Formula; Symmetry; Case; Theory; Remark; Result; experiment
CuAlSSe; I212121; -; PBEsol; -; volume 19.6 Å³/atom; -
Ti4Pt4SnSi3; I-42m; -; PBEsol; -; "elastic constant C13 137.9 GPa; elastic constant C33 239.6 GPa; elastic constant C44 88.72 GPa; Poisson's ratio (Hill average) 0.318; longitudinal speed of sound in a polycrystal 5.316 km/s; transverse speed of sound in a polycrystal 2.747 km/s"; -
BaIrNiCu; R3m; +0.8% biaxial strain in the (0001) plane; PET-OMat-S (machine-learned potential); -; volume 21.6 Å³/atom; -
Sc2AgSn; Fm-3m; -; AM05; -; volume 20.6 Å³/atom; -
Cs2AgRhF6; Fm-3m; -; r2SCAN; without LO-TO splitting; highest zone-center phonon 491 cm-1; -
Zn5S3Se2; R-3m; -; PBEsol; -; "density 5.752 g/cm³; mean distance to the nearest neighbour 2.537 Å; lattice constant a 3.606 Å; lattice constant c 44.68 Å; mean distance from the Zn site to its 6 nearest neighbours 2.561 Å"; -
Ca3Hg2P4; C2/m; -; r²SCAN+D3(BJ)-ATM; -; formation energy -0.83 eV/atom; -
Hf2SeS; Imma; -; PBEsol; -; elastic Debye temperature 316.1 K; -
Mg4TaO5; I4/m; -; LDA+SOC; -; density of states within about 0.2 eV of the Fermi level 0.483 states/eV per atom; -
Ga3Al2N2As3; I-4m2; -; r2SCAN; without LO-TO splitting; highest zone-center phonon 529 cm-1; -
RbMgSbI6; P312; -; SCAN+rVV10; -; formation energy -1.14 eV/atom; -
Sr2OPo; P4/nmm; +4.5% shear strain between [001] and [110]; r2SCAN; -; static dielectric constant 13.0; -
TaGe; P-6m2; -; PBEsol; -; "resistivity times mean free path, ρλ (in the basal plane) 11.16 10⁻¹⁶ Ω m²; resistivity times mean free path, ρλ (along c) 12.14 10⁻¹⁶ Ω m²"; -
MoV2S6; R-3; +1.6% uniaxial strain along [11-20]; HSE06; -; calculated band gap 0.00 eV; -
Sc4YAl3N8; R3m; -; PBEsol; -; "lowest optical phonon at the zone centre (negative if imaginary) 74.86 cm⁻¹; mean lattice thermal conductivity at 300 K 9.163 W/(m K); lattice thermal conductivity across the c axis at 300 K 9.638 W/(m K); lattice thermal conductivity along the c axis at 300 K 8.214 W/(m K); mean lattice thermal conductivity at 300 K with a single isotope of each element 9.165 W/(m K)"; -
orthorhombic antimony selenide; -; -; RS-DDH; -; calculated smallest direct gap 1.284 eV; smallest direct gap 1.17 eV (orthorhombic, 298 K)